Computed values

At the HSE06 on r2SCAN geometries level, an O atom (bonded to 2 In and 2 Zn; 3.22 Å from the defect) at an O vacancy holding two H (charge 0; as two H on metals; the missing O was bonded to 2 In, 1 Ga and 1 Zn; nearest metals Zn at 2.0 Å, Ga at 2.4 Å, In at 2.5 Å, In at 2.5 Å and Ga at 3.3 Å) in low-density a-InGaZnO$_4$ model with ρ = 4.75 g·cm⁻³ (remark: such values missed their lab check; a learned potential made the glass) shows a ¹⁷O quadrupolar coupling constant C_Q of 2.60 MHz.